Calculated properties

formula, system, functional, remark, result
Si0.5Ge0.5(100)-(2×1) with one F per dimer atom, "etch step H(g) → H (on its neighbour Si), with the surface's Ge-Si parted (the first reaction of H• near the Ge-Si dimer bond of (*Si)2(*SiF)GeF), near the site: one Si atom starts bonded to F at 1.59, Ge at 2.38, Ge at 2.39, Ge at 2.46 Å, 1.22 nm² cell", rev-vdW-DF2//r²SCAN+rVV10, not checked against measurements; its electronic state is in doubt; one random arrangement of the alloy, reaction energy (from the separated reactants to the product) -1.52 eV
conversion of adsorbed N2O to adsorbed NO plus adsorbed nitrogen on Ru(0001) covered beforehand by 1.3 DMPD per nm², "1.59 nm² cell, dmpd: 2,4-dimethylpentadienyl", optB88-vdW//rev-vdW-DF2, not checked against measurements, reaction energy (each species adsorbed separately) -2.07 eV
"fluorinated monoclinic HfO2(-111), with 18.3 F per nm²", "ligand transfer F* + SiHCl(CH3)2 → H* + SiFCl(CH3)2, which hands H to a top Hf atom (originally bonded to 5 F and 3 O), 1.31 nm² cell", RPBE//r²SCAN+rVV10, "not checked against measurements; the product has a lower form; the starting site has a lower form; the surface is metastable, as it has a lower form", reaction energy (from the separated reactants to the separated products) 0.76 eV; desorption energy of the gaseous product -0.42 eV
CH3F(ads) → CH3(ads) + F(ads) on RuAl(110) with mixed Al/Ru termination, -, optB88-vdW//rev-vdW-DF2, not checked against measurements, reaction energy (each species adsorbed separately) -1.40 eV
Ge(001)-(2×1) with all other surface sites capped by H, "reaction Si2H5* + H* → SiH2* + SiH4(g) (elimination from an adsorbed fragment; the group's SiH3 leaves with the other site's H, and its Si atom bonds to that site) at the two atoms of one dimer (Ge-Si2H5 and Ge-H), A = 2.56 nm² per surface cell", HSE06-D3(BJ)//r²SCAN+rVV10 with a CCSD(T) cluster correction, not checked against measurements, "reaction energy (to the separated products) 1.22 eV; reaction energy (to the adsorbed products, before desorption) 0.91 eV; desorption energy of the gaseous product 0.31 eV"
reaction H2* + Cl* → HCl* + H* on Al-terminated D023-ZrAl3(110), -, r²SCAN+rVV10//rev-vdW-DF2, not checked against measurements, reaction energy (each species adsorbed separately) 1.38 eV
Y2Si2O7 glass, "reaction Si-O + HF → Si-F + H-O of one molecule with one Si-O bond, attack at Si 4-fold coordinated by O, leaving O linked to 1 Si and 2 Y at 92° and 122° to the reacting bond, one 1.65 Å bond chosen for low product energy", PBE0-D3(BJ) on r²SCAN+rVV10 geometries, the same calculation in r2SCAN+rVV10 missed its lab check on reaction energies; a learned potential made the glass; other bonds change too; the search is unsure in glasses with a metal; the molecule falls apart with no barrier, "reaction energy (from the free gas and the empty glass, negative if favourable) -1.30 eV"
"θ-TaN(0001), with a full layer of NH in the places of the next N", "reaction N-H* + MoO2Cl2 → N-MoO2Cl* + HCl (first ligand exchange), 0.89 nm² cell", RPBE//r²SCAN+rVV10, not checked against measurements; its electronic state is in doubt, reaction energy (from the separated reactants to the separated products) 0.01 eV
"OH/NH-terminated β-Si3N4(0001) (6.0 and 6.0 nm⁻², respectively)", "etch step (*N)2(*NH)SiF + HF(g) + NH3(g) → (*N)2SiF2···*NH2 + NH3(g) (HF adding across the Si-N back bond (to *NH), with NH3 as the proton's relay), surface area of 1.50 nm² per cell", ωB97M-V//r²SCAN+rVV10, "not checked against measurements; the surface is metastable, as it has a lower form", "reaction energy (from the separated reactants to the separated products) 0.30 eV; reaction energy (from the separated reactants to the adsorbed products, before desorption) -0.45 eV; desorption energy of the gaseous product 0.75 eV"
the reaction SiH3I* → SiH3* + I* on Co/Si-terminated CoSi2(110), -, optB88-vdW//rev-vdW-DF2, not checked against measurements, reaction energy (each species adsorbed separately) -0.43 eV
*CHC(CF3)O → *CC(CF3)O + *H over Rh(100), -, r²SCAN+rVV10//rev-vdW-DF2, not checked against measurements, reaction energy (each species adsorbed separately) 0.24 eV
CaMgSi2O6 glass, "reaction Mg-O + NH3 → Mg-NH2 + H-O of one molecule with one Mg-O bond, minimum from a search over such bonds", r²SCAN+rVV10, this method missed its lab check on reaction energies; a learned potential made the glass; the search is unsure in glasses with a metal; the attacked bond doesn't fully break, "reaction energy (from the free gas and the empty glass, negative if favourable) 0.18 eV"
SiCl2CH3* → CH3* + SiCl2* on the Ni/Si-terminated NiSi(010) surface (b < a < c), -, optB88-vdW//rev-vdW-DF2, not checked against measurements, reaction energy (each species adsorbed separately) -0.44 eV
reaction Ti(CH3)2Cp2* → Ti(cyclo[CCHCHCHCH])(CH3)2(Cp)* + H* on N/Ti-terminated TiN(100), -, optB88-vdW//rev-vdW-DF2, this method puts whole depositions too far uphill, reaction energy (each species adsorbed separately) 0.26 eV
otherwise clean InN(11-20), "reaction OH* → O* + H* (decomposition of an adsorbed fragment; the group's H moves to a surface N atom that is three or more bonds from its site, and its O atom bonds to a surface In atom that is two bonds from its site) at two bonded surface atoms (In-OH and N-H), 1.40 nm² cell", HSE06-D3(BJ)//r²SCAN+rVV10, not checked against measurements; the reference surface relaxed to a lower form, reaction energy 0.64 eV
reaction Al(N(CH3)2)* → Al* + N(CH3)2* on Al/Cu-terminated η2-CuAl(001) (axes b < c < a), -, optB88-vdW//rev-vdW-DF2, this method puts whole depositions too far uphill, reaction energy (each species adsorbed separately) 0.19 eV
amorphous Zn2SiO4, "reaction Zn-O + HF → Zn-F + H-O of one molecule with one Zn-O bond, at one 2.03 Å bond picked for a low product, with the attacked Zn bonded to 4 O, and the leaving O to 1 Si and 2 Zn at angles of 91° and 139° to the bond", rev-vdW-DF2 on r²SCAN+rVV10 geometries, the same calculation in r2SCAN+rVV10 missed its lab check on reaction energies; a learned potential made the glass; other bonds change too; the search is unsure in glasses with a metal; the molecule splits at another bond first; the attacked bond doesn't fully break, "reaction energy (from the free gas and the empty glass, negative if favourable) -1.45 eV"
*CH2CH → *C2H2 + *H over Ir(100), -, r²SCAN+rVV10//rev-vdW-DF2, not checked against measurements, reaction energy (each species adsorbed separately) -0.83 eV
Si27C18O45H54 model of porous organosilicate glass (SiCOH) with two methyls for every three silicon atoms, "reaction Si-CH3 + CH3OH → Si-OCH3 + CH4 of one molecule with one Si-CH3 bond, for one representative 1.83 Å Si–C bond, attacked Si coordinated by 3 O and 1 C, leaving C by 3 H and 1 Si, at 110°, 110° and 112° to the breaking bond", PBE0-D3(BJ) on r²SCAN+rVV10 geometries, the same calculation in r2SCAN+rVV10 missed its lab check on reaction energies; the glass is a bond-switching model, "reaction energy (from the free gas and the empty glass, with the by-product removed to the gas, negative if favourable) -1.11 eV"
dissociation of adsorbed HCOOH to adsorbed HCOO and H on Mo(321) with 1.8 preadsorbed acetylacetonate ligands per nm², "1.67 nm² cell, acac: acetylacetonate", optB88-vdW//rev-vdW-DF2, not checked against measurements; the layer has a lower arrangement that the search missed, reaction energy (each species adsorbed separately) -1.46 eV
reaction Al(N(CH3)2)2(Cp)* → Al(N(CH3)2)2* + (Cp)* on Al/Cu-terminated θ-CuAl2(101), -, optB88-vdW//rev-vdW-DF2, this method puts whole depositions too far uphill; the surface itself rearranges, reaction energy (each species adsorbed separately) 0.16 eV
Si(110):F with one F per top Si, "etch step F(g) → F (on its neighbour Si), with the surface's Si-Si parted (the first reaction of F• near the Si-Si chain bond of (*Si)(*SiF)2SiF), surface area of 1.25 nm² per cell", HSE06-D3(BJ)//r²SCAN+rVV10 with a ωB97M-V cluster correction, not checked against measurements, reaction energy (from the separated reactants to the product) -3.45 eV
surface reaction CoCl2(ads) → CoCl(ads) + Cl(ads) on Al/Co-terminated CoAl(110) with 17.6 Co adatoms per nm², in-plane cell area 0.91 nm², optB88-vdW//rev-vdW-DF2, this method puts whole depositions too far uphill; it may split as it lands; an adsorbed state may be short-lived, reaction energy (each species adsorbed separately) -0.21 eV
elementary step SiH3Br* → SiH2Br* + H* on the Si-terminated (210) surface of HfSi (cell with b < c < a), -, RPBE//rev-vdW-DF2, not checked against measurements, reaction energy (each species adsorbed separately) 0.06 eV